Computed values

Within DFT (PBEsol), rhombohedral Pb6HgSTe6 (R3m) is found to have a calculated band gap of 0.27 eV.
Within GW (G0W0@r²SCAN), monoclinic CsBr2 (C2/m) is found to have a calculated band gap of 4.03 eV.
Within rSCAN, orthorhombic Rb4HICl2 (Cmmm) is found to have a calculated band gap of 4.18 eV.
tetragonal Ru2IrNi2Al5 (P4mm) (-3% uniaxial strain parallel to [100]) was studied in SCAN, where its calculated band gap equals 0.00 eV.
Within DFT (PBEsol), In2Ga2N3As (Pm) is found to have a calculated band gap of 0.00 eV.
tetragonal Mg2CdZnO4 (P-4m2) (under biaxial strain of +3% in the (001) plane, other dimensions fixed) was studied in DFT (PBEsol), where its calculated band gap equals 1.23 eV.
Measurements on Al2O3 (phase not stated) find a band gap of 8.8 eV. Within DD-r²SCANH, rhombohedral alumina (R-3) is found to have a calculated band gap of 10.01 eV.
orthorhombic SnSiGe2 (Fmm2) ((010) in-plane biaxial strain of +4.5%) was studied in DFT (PBEsol), where its calculated band gap equals 0.00 eV.
tetragonal Na2PdH4 (I4/mmm) was studied in EV93, where its calculated band gap equals 2.61 eV.
Within r²SCANh, hexagonal WMo3Se8 (P-6m2) (+1.5% uniaxial strain parallel to [11-20]) is found to have a calculated band gap of 1.39 eV.
Within r²SCAN+SOC, tetragonal Hf4PtPd (P4/mmm) (+2.4% strain along the [001] axis, no transverse cell relaxation) is found to have a calculated band gap of 0.00 eV.
tetragonal LaLuV2O8 (I-4m2) ((001) in-plane biaxial strain of +0.5%) was studied in r²SCAN+rVV10, where its calculated band gap equals 3.35 eV.